Calculated properties

Formula, Space group, Method, Debye temperature from elastic constants [K]
monoclinic Ca2V2O7, "C2/m, No. 12", PET-OMAD-S (machine-learned potential), 421.3
orthorhombic BaSrZnSb2, "Cmc21, No. 36", DFT-PBEsol, 199.1
cubic Lu2NiZn, "Fm-3m, No. 225", SOGGA, 253.6
BaSb2Bi, C2/m, PET-OMat-S (machine-learned potential), 133.1